Formula & Space group & Functional & Result \\
\hline
Ac2MnMoO6 & P-1, No. 2 & r2SCAN+U & highest magnetic moment on any atom 4.16 Bohr magnetons; J_s 0.00 T; E(lowest non-FM order) − E(FM) -17 meV per magnetic atom \\
CeIr2Si & I4_1/amd, No. 141 & PBE & magnetization M 0.12 μ_B/atom \\